DFT results

HSE06 predicts that the neutral Cu vacancy (V_Cu) (site 2 of 4) in Pt2AuCu9 (P4/mmm, #123) (48-atom supercell, referenced to the pure elements) (remark: doubtful: it includes the strain energy of another functional's geometry) has a ΔEf of 1.5 eV.